ωB97M-V/SMD//B3LYP-D4 with 12 explicit outer waters predicts that the aqueous equilibrium [CuF3(H2O)3]⁻ + F⁻ ⇌ [CuF4(H2O)]²⁻ + 2 H2O (remark: this method missed its lab check; the method's mean absolute error on like measurements is 1.8 log units) has a log10 of the binding constant at 25 °C of -0.7 and a standard Gibbs energy of reaction at 25 °C of 3.9 kJ/mol.
ωB97M-V/SMD//B3LYP-D4 with no outer waters gives the binding of Cl⁻ to [TiCl4(H2O)2] in water to give [TiCl5(H2O)]⁻ and H2O (remark: this method missed its lab check; the method's mean absolute error on like measurements is 8.1 log units) a log10 of the binding constant at 25 °C of 5.7 and a standard Gibbs energy of reaction at 25 °C of -32.3 kJ/mol.
DLPNO-CCSD(T)/CBS//B3LYP-D4 plus ωB97M-V/SMD solvation with no outer waters predicts that the reaction [Pb(H2O)6]²⁺ + C2H7NO ⇌ [Pb(C2H7NO)(H2O)4]²⁺ + 2 H2O in aqueous solution (ligand, in any protonation state: ethanolamine) (remark: the same calculation in ωB97M-V/SMD missed its lab check; the method's mean absolute error on like measurements is 9.5 log units) has a log10 of the binding constant at 25 °C of 6.3.
r²SCAN-D4/SMD//B3LYP-D4 with 12 explicit outer waters predicts that [Al(H2O)6]3+ + Cl- = [AlCl(H2O)5]2+ + H2O (aqueous) (remark: the same calculation in ωB97M-V/SMD missed its lab check; the method's mean absolute error on like measurements is 1.9 log units) has a log10 of the binding constant at 25 °C of -5.3.
ωB97M-V/SMD//B3LYP-D4 with 12 explicit outer waters plus a DLPNO-CCSD(T) correction found without them predicts that the ligand exchange [Pt(H2O)4]²⁺ + C2O4²⁻ ⇄ [Pt(C2O4)(H2O)2]⁰ + 2 H2O in aqueous medium (ligand, in any protonation state: oxalate) (remark: the same calculation in ωB97M-V/SMD missed its lab check; the method's mean absolute error on like measurements is 2.3 log units) has a log10 of the binding constant at 25 °C of 13.9.
ωB97M-V/SMD//B3LYP-D4 with no outer waters gives the ligand exchange [Ru(H2O)6]²⁺ + C2O4²⁻ ⇄ [Ru(C2O4)(H2O)4]⁰ + 2 H2O in aqueous medium (ligand, in any protonation state: oxalate) (remark: this method missed its lab check; the method's mean absolute error on like measurements is 8.1 log units) a log10 of the binding constant at 25 °C of 15.4 and a standard Gibbs energy of reaction at 25 °C of -87.7 kJ/mol.
PBE0-D3(BJ)/SMD//B3LYP-D4 with 12 explicit outer waters gives the aqueous equilibrium [Co(H2O)6]²⁺ + P2O7⁴⁻ ⇌ [Co(P2O7)(H2O)4]²⁻ + 2 H2O (ligand, in any protonation state: pyrophosphate) (remark: the same calculation in ωB97M-V/SMD missed its lab check; the method's mean absolute error on like measurements is 2.2 log units) a log10 of the binding constant at 25 °C of 14.9.
ωB97M-V/C-PCM//B3LYP-D4 with no outer waters predicts that the aqueous equilibrium [Zn(H2O)6]²⁺ + C3H4N2 ⇌ [Zn(C3H4N2)(H2O)5]²⁺ + H2O (ligand, in any protonation state: pyrazole) (remark: the same calculation in ωB97M-V/SMD missed its lab check) has a log10 of the binding constant at 25 °C of 2.8.
ωB97M-V/SMD//B3LYP-D4 with no outer waters gives the aqueous equilibrium [Pb(H2O)6]²⁺ + C2H4O7P2⁴⁻ ⇌ [Pb(C2H4O7P2)(H2O)]²⁻ + 5 H2O (ligand, in any protonation state: 1-hydroxyethane-1,1-diphosphonate) (remark: this method missed its lab check; the method's mean absolute error on like measurements is 8.1 log units) a log10 of the binding constant at 25 °C of 33.2 and a standard Gibbs energy of reaction at 25 °C of -189.7 kJ/mol.
PBE0-D3(BJ)/SMD//B3LYP-D4 with 12 explicit outer waters gives [Ga(NH3)5(H2O)]^3+ + NH3 <=> [Ga(NH3)6]^3+ + H2O (aqueous) (remark: the same calculation in ωB97M-V/SMD missed its lab check; the method's mean absolute error on like measurements is 2.2 log units) a log10 of the binding constant at 25 °C of 2.2.
r²SCAN-D4/SMD//B3LYP-D4 with no outer waters predicts that the aqueous complex-formation reaction Cu(H2O)4⁺ + CH3S⁻ = Cu(CH3S)(H2O)2⁰ + 2 H2O (ligand, in any protonation state: methanethiolate) (remark: the same calculation in ωB97M-V/SMD missed its lab check; the method's mean absolute error on like measurements is 8.8 log units) has a log10 of the binding constant at 25 °C of 23.8.
r²SCAN-D4/SMD//B3LYP-D4 with no outer waters predicts that the aqueous equilibrium [Fe(CN)4(H2O)2]⁻ + CN⁻ ⇌ [Fe(CN)5(H2O)]²⁻ + H2O (ligand, in any protonation state: cyanide) (remark: the same calculation in ωB97M-V/SMD missed its lab check; the method's mean absolute error on like measurements is 8.8 log units) has a log10 of the binding constant at 25 °C of 15.9.
PBE0-D3(BJ)/SMD//B3LYP-D4 with no outer waters gives the ligand exchange [Mn(H2O)6]²⁺ + C3H2O4²⁻ ⇄ [Mn(C3H2O4)(H2O)4]⁰ + 2 H2O in aqueous medium (ligand, in any protonation state: malonate) (remark: the same calculation in ωB97M-V/SMD missed its lab check; the method's mean absolute error on like measurements is 8.8 log units) a log10 of the binding constant at 25 °C of 12.7.
PBE0-D3(BJ)/SMD//B3LYP-D4 with 12 explicit outer waters predicts that the ligand exchange [Pd(H2O)4]²⁺ + C2O4²⁻ ⇄ [Pd(C2O4)(H2O)2]⁰ + 2 H2O in aqueous medium (ligand, in any protonation state: oxalate) (remark: the same calculation in ωB97M-V/SMD missed its lab check; the method's mean absolute error on like measurements is 2.2 log units; a structure keeps a stray imaginary mode) has a log10 of the binding constant at 25 °C of 10.8.
PBE0-D3(BJ)/SMD//B3LYP-D4 with 12 explicit outer waters predicts that the complexation equilibrium [SiF5(H2O)]⁻(aq) + F⁻(aq) ⇌ [SiF6]²⁻(aq) + H2O (remark: the same calculation in ωB97M-V/SMD missed its lab check; the method's mean absolute error on like measurements is 2.2 log units) has a log10 of the binding constant at 25 °C of 0.0.
PBE0-D3(BJ)/SMD//B3LYP-D4 with no outer waters predicts that the complexation equilibrium [Pd(H2O)4]²⁺ + C3H3N2⁻ ⇌ [Pd(C3H4N2)(OH)(H2O)2]⁺ + H2O in water (ligand, in any protonation state: pyrazole) (remark: the same calculation in ωB97M-V/SMD missed its lab check; the method's mean absolute error on like measurements is 8.8 log units) has a log10 of the binding constant at 25 °C of 32.9.